Computed values

Calculations on OH/diamond(111) with 1 ML of H atop the surface C atoms (coverage 1.14 per nm², reacted: OH2 (with H from the surface, unbound)) with r²SCAN+rVV10 yield a shortest bond from adsorbate O to surface H of 0.98 Å.